| Formula | Symmetry | Case | Theory | Remark | Result |
|---|---|---|---|---|---|
| hexagonal ordered W0.25Mo0.75Se1.5Te0.5 | P-6m2, No. 187 | neutral missing Se atom (v_Se) (site 3 of 3), calculated in a cell of 36 atoms | rev-vdW-DF2 | - | calculated energy of the lowest unoccupied state relative to the highest occupied state 0.118 eV |
| monoclinic TaTe4 | C2/c, No. 15 | Sc-for-Ta substitution (Sc_Ta), sublattice concentration 1/6 | optB88-vdW | - | calculated energy of the lowest unoccupied state relative to the highest occupied state 0.000 eV |
| 2H-CuAlO2 | P6_3/mmc, No. 194 | Ru-for-Al substitution (Ru_Al), Ru doping level: 5.56% | hybrid DFT (HSE06) | - | calculated energy of the lowest unoccupied state relative to the highest occupied state 2.292 eV; net spin magnetic moment per cell 1 μB; largest on-site spin moment 0.728 μB |
| chalcopyrite ZnSnN2 | I-42d | Se substituting for N, 1 in 16 | TM | - | calculated energy of the lowest unoccupied state relative to the highest occupied state 0.000 eV |
| orthorhombic RuPdGeSi | Pmn2_1, No. 31 | Pb-for-Si substitution (Pb_Si), sublattice concentration 1/8 | hybrid DFT (HSE06) | - | calculated energy of the lowest unoccupied state relative to the highest occupied state 0.173 eV |
| tetragonal Pd3NiS4 | P4_2/m, No. 84 | - | DFT (PBEsol) | - | calculated energy of the lowest unoccupied state relative to the highest occupied state 0.141 eV |
| monoclinic In5Ga2As3Sb4 | Cm, No. 8 | neutral missing As atom (v_As) (next to 4 In), calculated in a cell of 42 atoms | DFT (PBEsol) | - | calculated energy of the lowest unoccupied state relative to the highest occupied state 0.000 eV |
| Pb7S6Te | R-3m | - | DFT (LDA) | - | calculated energy of the lowest unoccupied state relative to the highest occupied state 0.128 eV |
| CoTeMoO6 | - | neutral missing Co atom (v_Co) in a sheet, calculated in a cell of 36 atoms | HISS | not the ground state | calculated energy of the lowest unoccupied state relative to the highest occupied state 2.196 eV; net spin magnetic moment per cell 11 μB; largest on-site spin moment 3.226 μB |
| tetragonal ordered In0.5Ga0.5P0.5Sb0.5 | P-4m2, No. 115 | As-for-Sb substitution (As_Sb) (next to 4 Ga), sublattice concentration 1/8 | SOGGA | - | calculated energy of the lowest unoccupied state relative to the highest occupied state 0.000 eV |
| monoclinic ZrPt3S3Se5 | Pm, No. 6 | Cl-for-S substitution (Cl_S) (next to 2 Pt and 1 Zr), sublattice concentration 1/6 | HSE06+D3(BJ) | - | calculated energy of the lowest unoccupied state relative to the highest occupied state 0.000 eV; calculated width of the largest electronic gap close to EF 0.226 eV |
| triclinic Y6RuI10 | P-1, No. 2 | neutral Ru-on-I antisite defect (Ru_I) (site 2 of 5), calculated in a cell of 34 atoms | hybrid DFT (HSE06) | - | calculated energy of the lowest unoccupied state relative to the highest occupied state 0.459 eV; net spin magnetic moment per cell 3 μB; largest on-site spin moment 0.177 μB |
| monoclinic ordered Sn0.5Si1.5GeC | C2, No. 5 | neutral missing Si atom (v_Si) (site 2 of 2), calculated in a cell of 32 atoms | DFT (r2SCAN) | - | calculated energy of the lowest unoccupied state relative to the highest occupied state 0.000 eV |
| monoclinic CoCNO2H5Cl2 | C2/c, No. 15 | neutral missing N atom (v_N), calculated in a cell of 48 atoms | hybrid DFT (HSE06) | - | calculated energy of the lowest unoccupied state relative to the highest occupied state 0.881 eV; net spin magnetic moment per cell 11 μB; largest on-site spin moment 2.666 μB |
| β-MoSi2 | - | Ge-for-Mo substitution (Ge_Mo), sublattice concentration 1/9 | hybrid DFT (HSE06) | - | calculated energy of the lowest unoccupied state relative to the highest occupied state 0.000 eV |
| orthorhombic ordered Mg0.5Cd0.5Se0.25Te0.75 | Pmm2, No. 25 | neutral missing Cd atom (v_Cd) (next to 2 Se and 2 Te), calculated in a cell of 32 atoms | DFT (PBEsol) | - | calculated energy of the lowest unoccupied state relative to the highest occupied state 0.000 eV |
| orthorhombic In5Al2PAs6 | Imm2, No. 44 | Hf-for-In substitution (Hf_In) (site 2 of 5), sublattice concentration 1/10 | B3LYP | - | calculated energy of the lowest unoccupied state relative to the highest occupied state 0.000 eV |
| monoclinic ordered Sn0.4Ge0.6S0.4Se0.6 | Cm, No. 8 | neutral missing S atom (v_S) (5-fold site), calculated in a cell of 50 atoms | DFT (PBEsol) | - | calculated energy of the lowest unoccupied state relative to the highest occupied state 0.032 eV |
| Ta3Al2C | P4132 | N substituting for C, 1 in 4 | LAK | - | calculated energy of the lowest unoccupied state relative to the highest occupied state 0.000 eV |
| orthorhombic SrMgGe | Pnma, No. 62 | - | DFT (LDA) | - | calculated energy of the lowest unoccupied state relative to the highest occupied state 0.090 eV |
| tetragonal Pb3SnSe2Te2 | P4mm, No. 99 | neutral missing Te atom (v_Te) (next to 6 Pb), calculated in a cell of 32 atoms | hybrid DFT (HSE06) | - | calculated energy of the lowest unoccupied state relative to the highest occupied state 0.000 eV |
| monoclinic BaPt2P3 | P2_1/c, No. 14 | Ir-for-Pt substitution (Ir_Pt) (site 1 of 3), sublattice concentration 1/8 | hybrid DFT (HSE06) | - | calculated energy of the lowest unoccupied state relative to the highest occupied state 0.000 eV |
| Hg2ZnSeTe2 | P3m1 | - | hybrid DFT (HSE06) | - | calculated energy of the lowest unoccupied state relative to the highest occupied state 0.125 eV |
| hexagonal Ca2AuZn2As3 | P6_3/mmc, No. 194 | - | hybrid DFT (HSE06) | - | calculated energy of the lowest unoccupied state relative to the highest occupied state 0.050 eV |